First-principles data

A (100) slab of tetragonal FeRhNi2 (I4/mmm) (t_film = 5.3 Å) was studied in DFT (r2SCAN), where its density of states within about 0.2 eV of the Fermi level equals 0.959 states/eV per atom, its spin polarisation near the Fermi level equals -68.78 % and its largest spin moment on one atom equals 3.387 μB.
orthorhombic Mg2YAu (Cmcm) was studied in BEEF-vdW, where its density of states within about 0.2 eV of the Fermi level equals 0.635 states/eV per atom.
Within DFT (r2SCAN), a (100) film of LaAuGaAl2 (about 9 Å thick ({100} on the underlying tetragonal axes), with Sn for the outermost Al) is found to have a density of states within about 0.2 eV of the Fermi level of 0.373 states/eV per atom.
Within TM, a (100) slab of tetragonal Mg2Ir2Si (P4/mbm) (t_film = 6.1 Å) is found to have a density of states within about 0.2 eV of the Fermi level of 0.570 states/eV per atom.
A (110) slab of cubic IrCo2Ga (F-43m) (t_film = 6.2 Å) was studied in HSE12s, where its density of states within about 0.2 eV of the Fermi level equals 0.256 states/eV per atom, its spin polarisation near the Fermi level equals 11.31 % and its largest spin moment on one atom equals 2.572 μB.
monoclinic FeTi2Si2 (C2/m) was studied in DFT (PBEsol), where its density of states within about 0.2 eV of the Fermi level equals 0.558 states/eV per atom, its shear modulus (Hill average) equals 97.71 GPa, its Young's modulus (Hill average) equals 246.8 GPa, its Poisson's ratio (Hill average) equals 0.263, its longitudinal speed of sound in a polycrystal equals 7.754 km/s and its transverse speed of sound in a polycrystal equals 4.397 km/s.
Within DFT (PBEsol), a (001) slab of tetragonal PtAg8 (I4/mmm) (t_film = 8.0 Å) (remark: doubtful) is found to have a density of states within about 0.2 eV of the Fermi level of 0.330 states/eV per atom.
Within hybrid DFT (HSE06), a (10-10) slab of hexagonal Ca3CuIn3Si2 (P-62m) (t_film = 6.2 Å) is found to have a density of states within about 0.2 eV of the Fermi level of 0.613 states/eV per atom.
Within DFT (r2SCAN), a (110) slab of tetragonal TiTa4Mn5 (P4/mmm) (t_film = 8.5 Å) (remark: doubtful) is found to have a density of states within about 0.2 eV of the Fermi level of 0.625 states/eV per atom, a spin polarisation near the Fermi level of -46.31 % and a largest spin moment on one atom of 3.160 μB.
The (10-10) surface of TaMoAs2 (P-3m1) (11.5 Å film) was studied in MS-PBEl, where its density of states within about 0.2 eV of the Fermi level equals 0.514 states/eV per atom.
Within DFT (PBEsol), a (010) slab of orthorhombic Ba3CaMg (Cmcm) (t_film = 12.1 Å) is found to have a density of states within about 0.2 eV of the Fermi level of 1.673 states/eV per atom.
Within r²SCAN+D3(BJ), a (110) slab of tetragonal Nb3Ag2 (I4/mmm) (t_film = 4.7 Å) is found to have a density of states within about 0.2 eV of the Fermi level of 0.805 states/eV per atom.
Within hybrid DFT (HSE06), the (001) surface of Sn3Sb2As (I4/mmm) (17.9 Å film) (remark: doubtful) is found to have a density of states within about 0.2 eV of the Fermi level of 0.428 states/eV per atom.
Within DFT (r2SCAN), the (010) surface of Sc3NiZn2 (Cmmm) (20.6 Å film) is found to have a density of states within about 0.2 eV of the Fermi level of 0.734 states/eV per atom.
Within DFT (r2SCAN), the (001) surface of TiZnBi (I4/mmm) (13.7 Å film) is found to have a density of states within about 0.2 eV of the Fermi level of 0.567 states/eV per atom.
tetragonal HfZrCSi (P4/mmm) was studied in DFT (PBEsol), where its density of states within about 0.2 eV of the Fermi level equals 0.189 states/eV per atom, its mean Fermi velocity equals 4.106 10⁵ m/s, its shear modulus (Hill average) equals 94.64 GPa, its Young's modulus (Hill average) equals 237.4 GPa, its elastic constant C11 equals 287.0 GPa and its elastic constant C12 equals 140.5 GPa.